Computed values

Q: What does PBE give for the (110) facet of XA-type Cr2CoAl (6.1-Å-thick slab) (remark: doubtful)?
A: The average nearest-neighbor distance ⟨d_NN⟩ is 2.397 Å, the geometric slab thickness excluding atomic radii is 4.560 Å and the shortest interatomic distance is 2.343 Å.